DFT results

Task: estimate the SevenNet-0 (machine-learned potential) result for Ga3AlO6 (Cm) (+1.5% shear strain between [100] and [010]).
Answer: E$_{strained}$ − E$_{unstrained}$ 0.652 meV/atom and τ 1.320 GPa

Task: estimate the PBEsol result for NbTaK$_2$O$_6$ (Pm) (+4.5% uniaxial strain along [001], other dimensions held).
Answer: E$_{strained}$ − E$_{unstrained}$ 11.21 meV/atom and uniaxial stress σ (positive in tension) 5.551 GPa

Task: estimate the HSE06 result for a 2D sheet of GeBi$_2$Te$_4$ (+1% biaxial strain in its plane).
Answer: calculated E$_g$ 0.66 eV

Q: What does LDA give for ThPdSn (F-43m)?
A: The calculated E$_g$ is 0.33 eV.

Q: What does PBEsol give for Mn$_2$ReCSn (P4/mmm)?
A: The cell parameter a is 3.900 angstrom, the c-axis lattice parameter is 4.080 angstrom, the theoretical density is 11.42 g/cm^3, the average nearest-neighbor distance is 2.129 angstrom, the distance from manganese to the closest atom in its first coordination shell is 1.950 angstrom and the longest Mn–X distance (X = first-shell neighbor) is 1.950 angstrom.

Task: estimate the rev-vdW-DF2 result for Sn$_2$Si$_4$C$_3$Ge$_3$ (P3m1) (+1.6% uniaxial strain along [1-100]).
Answer: mean strain normal to the load axis -0.286 %

Q: What does LDA give for AlGaSb$_2$ (Cm) (+0.8% biaxial strain in the (001) plane)?
A: The mean atomic volume is 28.5 A^3/atom.

Task: estimate the rSCAN result for Al$_5$Co$_2$Rh$_3$ (C2/m).
Answer: density of states N(E) averaged over approximately E$_F$ ± 0.2 eV 0.329 states/eV per atom